We ran r²SCAN+rVV10 on ZrO₂ in the tetragonal P42/nmc phase with 3.12% germanium and 3.12% titanium substitution on the cation sublattice (zero stress, one Zr₃₀GeTiO₆₄ special quasirandom structure (SQS)) and found that its effective coordination number (ECN) of O is 3.1 and its average bond length of O is 2.116 Å.
We ran PBEsol on the step along [3-31] on the (110) surface of MoSi2 (C11b structure, unreconstructed, one layer high, from the vicinal (4 3 -3) surface with terraces 7.9 Å wide, mean over the Si atoms with 8 neighbours within 3.13 Å) and found that its displacement Δz from the ideal bulk site along the outward normal of the vicinal surface is -0.04 Å and its average relative bond-length change Δd/d_bulk is -0.7 %.
When a surface O atom (bonded to H and Si, and to Al of the adsorbate; 3.3 Å below the adsorbate-free surface's top heavy atom) beside intact adsorbed AlCl3 on SiO₂(101) (α-cristobalite, OSiMe3: 2.4 nm⁻², OH: 2.4 nm⁻²) (adsorbed at a surface density of 0.61 × 10¹⁴ per cm²) is calculated with r²SCAN+rVV10 (remark: one of several forms of this termination), the internuclear distance of the oxygen-hydrogen bond is 0.97 Å, the internuclear distance of the oxygen-silicon bond is 1.71 Å and the O(surface)-Al(adsorbate) bond distance is 1.89 Å.
When a Zn atom (bonded to 4 O; 2.80 Å from the defect) at an O vacancy holding two H (charge 0; as two H on metals; the missing O was bonded to 4 In; nearest metals In at 2.1 Å, In at 2.3 Å, In at 2.3 Å, In at 2.5 Å and Zn at 3.5 Å) in InGaZnO₄ (amorphous, low density, 5.53 g/cm³) is calculated with LAK on r²SCAN geometries (remark: such values missed their lab check; a learned potential made the glass; the structure isn't a minimum in HSE06), the zinc-67 quadrupolar coupling C_Q is 11.9 MHz.
When the reaction SiH2Cl2(g) → SiHCl2* + H* (dissociative adsorption) at the two atoms of one dimer (bare Si and bare Si) on clean Si(001)-(2×1) under −1.5% biaxial strain (2.29 nm² surface cell) is calculated with transition-state theory on rev-vdW-DF2//r²SCAN+rVV10 (remark: r2SCAN+rVV10 missed its lab check on barriers), the log10 of the reaction rate per free site in s⁻¹ from the gas at 1 Torr and 400 °C is 1.8, the log10 of the reaction rate per free site in s⁻¹ from the gas at 1 Torr and 600 °C is 1.7, the log10 of the reaction rate per free site in s⁻¹ from the gas at 1 Torr and 800 °C is 1.7, the log10 of the reaction rate per free site in s⁻¹ from the gas at 1 Torr and 1000 °C is 1.8, the common logarithm of the rate constant in s⁻¹ for the adsorbed reactant to cross the barrier at 400 °C is 9.5 and the common logarithm of the rate constant in s⁻¹ for the adsorbed reactant to cross the barrier at 600 °C is 10.0.
We ran HSE06 on the N-vacancy pair (N_P–V_P) in GaP (most stable configuration of each charge state) (remark: not checked against measurements) and found that its minimum principal component of the elastic dipole tensor, charge state -1, Fermi level at the valence band maximum (positive for expansion) is -28.6 eV, its intermediate principal value of the elastic dipole tensor (positive = expansive) for charge state -1, Fermi level at the VBM is -27.2 eV and its maximum eigenvalue of the elastic dipole tensor P_ij for q = -1 and E_F = E_VBM (positive = expansive) is -11.8 eV.
When Co(0001): N₂* → 2 N* is calculated with RPBE//rev-vdW-DF2 (remark: not checked against measurements), the reaction energy with each species adsorbed separately is 0.18 eV.
When a Zr vacancy in monoclinic ordered Hf₀.₅Zr₀.₅O₂ (Pc) (spin state with total moment 1 μB for defect charge -1 and 0 μB for defect charge -2) is calculated with DD-r²SCAN (remark: the host also self-traps holes; such values missed their lab check), the vertical emission energy for recombination of a valence band hole with the defect in charge state -2 is 0.66 eV and the vertical hole photoionization energy of the defect in charge state -1 is 3.83 eV.
When substitutional Ti on Si sites at the (114)[11̄0] symmetric tilt grain boundary of C11b-WSi₂ (one impurity atom per 0.82 nm²) is calculated with RPBE (remark: not checked against measurements), the change in Griffith work of interfacial separation per solute atom (Rice-Wang, negative if embrittling), solute at the energetically preferred site on either fracture surface is -0.22 eV.
When the gas-phase ion-pair dissociation e⁻ + XeF₃ → XeF₂⁺ + F⁻ + e⁻ is calculated with ωB97M-V//ωB97X-D3(BJ) (remark: not checked against measurements), the thermochemical threshold at 0 K is 9.14 eV.
When vanadium substituting for Ti in C54-TiSi₂ is calculated with PBEsol (remark: not checked against measurements), the trace of the relaxation volume tensor is -4.4 Å^3, the slope of the defect formation energy versus biaxial strain in the (001) plane (tensile positive) is 66 meV/% and the dE_f/dε (uniaxial stress ∥ [100], tensile ε > 0) is 29 meV/%.
We ran r²SCAN+rVV10//rev-vdW-DF2 on the CHNCH adsorbate on the Al/Ir-terminated IrAl(110) facet (remark: the same calculation in rev-vdW-DF2 missed its lab check) and found that its energy of formation from CH₄(g), NH₃(g) and H₂(g) is 3.29 eV.
We ran LAK with a full core hole on r²SCAN geometries on an O atom (neighbours In at 2.10 Å (which has 6 O), In at 2.11 Å (5 O), Zn at 2.14 Å (4 O), In at 2.18 Å (4 O); 2.7 Å from the defect) at an O vacancy (charge 0; the missing O was bonded to 3 In and 1 Zn; nearest metals Zn at 1.9 Å, In at 2.0 Å, In at 2.1 Å, In at 2.3 Å and In at 3.7 Å) in amorphous In-Ga-Zn oxide (In:Ga:Zn = 4:1:1) (remark: such values missed their lab check; a learned potential made the glass; it may ionize in a larger cell) and found that its change in oxygen K-edge X-ray absorption onset energy from that of the same atom without the defect is -0.78 eV and its O K-edge NEXAFS centroid shift referenced to the same atom without the defect is -0.01 eV.
When Si–Si bond cleavage in the SiGe cluster model SiH₂(OH)-Si(SiH₃)₂GeH₃ by F⁻ in aqueous solution (3 extra explicit H2O, [etchant] = 1 M, associative pathway) is calculated with B3LYP-D4/C-PCM (remark: this method missed its lab check), the increase in Gibbs energy at 25 °C across the pair of points setting the barrier in ωB97M-V is 52.3 kJ mol⁻¹.
We ran HSE06 on H_Se in free-standing monolayer GaSe (remark: such sites, shapes and spins missed their lab check) and found that its net magnetic moment from spin at q = -1 is 0.0 μ_B, its nearest-neighbor H–Ga distance in charge state -1 is 1.57 Å and its H Bader charge, charge state -1 is -0.40 e.
We ran r2SCAN on an O vacancy in tetragonal ZrSiO₄ (I4₁/amd) (charge state 0) (remark: such values missed their lab check; the frozen core may make Si's shifts 10 to 20% too large) and found that its Si 2p XPS binding energy shift from the pristine host (initial-state approximation, one atom 1.4 Å away from the defect center) is -0.47 eV, its Si 2p XPS binding energy shift from the pristine host (initial-state approximation, one atom 3.3 Å away from the defect center) is 0.04 eV and its Si 2p XPS binding energy shift from the pristine host (initial-state approximation, one atom 4.0 Å away from the defect center) is 0.16 eV.